Calculated properties

compound  space group  case  functional  remark  ΔHf [eV/atom]
Zn2TaN3  C2/m, no. 12  -  PET-OMAD-S (machine-learned potential)  -  -0.45
MnWFeB2  Cmmm  -  SevenNet-l3i5 (machine-learned potential)  -  -0.38
Y4Lu4C3N  C2/m, no. 12  -  r2SCAN+SOC  doubtful: it includes the strain energy of another functional's geometry  -0.71
ZnB2C8N8 (zinc tetracyanoborate)  P-3m1, no. 164  two-dimensional structure, 1 layer thick  PET-OMAD-S+D3(BJ) (machine-learned potential)  -  0.33
MnCoFe2Pd6Ni6  I4mm, no. 107  -  DFT (r2SCAN)  -  -0.11
BaGaF5  C2/c, no. 15  -  DFT (PBEsol)  -  -3.16
CoAu3Cu2Sn6  C2/m, no. 12  -  r2SCAN+rVV10  -  -0.07
Rh4Ni  R-3m  -  DFT (PBEsol)  -  0.03
Co6Ge2Si  P-62m, no. 189  -  PET-OMat-S (machine-learned potential)  -  -0.20
NbP2  C2/m  -  DFT (r2SCAN)  -  -0.77
AgCu5Zn4  P4/mmm  -  hybrid DFT (HSE06)  doubtful: it includes the strain energy of another functional's geometry  -0.07
TiIrGe  P-6m2  -  DFT (PBEsol)  -  -0.75